First-principles data

## zinc-blende AlAs, $\mathrm{B_{i}}$ migration, 1+ charge state
hybrid DFT (HSE06) results
E$_m$ (3D): 0.39 eV

## Li3NbO4 in I-43m, (310) surface, ending in LiO (out of Li3NbO4) over half a plane of Li4O4, Li2NbO3 (out of Li3NbO4) and Li2NbO3
DFT (r2SCAN) results
specific surface energy: 0.84 J/m²

## BiSb3Te6 in R-3m, Te migration by the interstitial mechanism, path: the easiest
HSE06 on a learned potential's paths results
barrier height for migration: 0.26 eV

## tetragonal Sr$_3$BaS$_4$ in P4/mmm, tetragonal, (001) face, SrS-terminated, with SrS and SrS beneath and, on the other side, BaS-terminated, with SrS beneath
r2SCAN+rVV10 results
average surface formation energy: 0.49 J/m²
energy of occupied surface states above the valence band maximum: 0.11 eV
directionally averaged mean tensile surface stress f: 0.8 N/m

## Bi2O3 in Pbcn
r2SCAN+rVV10 results
exfoliation energy: 23.0 meV/Å^2
E$_{exf}$: 78 meV/atom
E$_{exf}$ (lower-energy stacking): 27.7 meV/Å^2

## rhombohedral BiCr$_3$B$_4$O$_{12}$ in R32, rhombohedral, (01$\bar{1}$2) face, O-terminated, with CrBO (out of BiCrB$_2$O$_2$), O and O beneath, from the bulk band edges
hybrid DFT (HSE06) results
ionisation energy: 6.89 eV

## rhombohedral SnS$_2$ in R$\bar{3}$m, rhombohedral, antisite Sn on the S sublattice (SnS), Wyckoff 6c, x = 0, y = 0, z = 0.36
r2SCAN+rVV10 with HSE06 band edges results
remark: further charges may be stable
zero-phonon energy for hole capture at a centre of charge 0: 1.74 eV
relaxation energy for hole capture in charge state 0: 0.54 eV
mean phonon energy E$_{ph}$ for capture of a hole by the 0 charge state: 21 meV
classical hole capture barrier from the configuration coordinate diagram (initial charge 0): 0.68 eV
vertical emission energy for radiative hole capture by the 0 state: 1.20 eV
FWHM at room temperature of the luminescence from hole capture by a centre of charge 0: 0.40 eV

## hexagonal Ni$_4$PrB in P6/mmm, hexagonal, neutral vacancy on the B sublattice (VB), boron-rich environment
DFT (r2SCAN) results
E$_f$: 1.40 eV